Computed values

hybrid DFT (HSE06) run on β-Cr2N (P-31m), (10-10) surface, 4.1 Å film finished: electron work function = 4.23 eV; vs expt.: Cr2N (P-31m): work function = 3.45 eV (film, ion-plasma coating, glow-discharge cleaned, contact potential difference)
DFT (r2SCAN) run on BaFe2H6 (P6/mmm, no. 191) finished: net magnetic moment μ = 0.57 μ_B/atom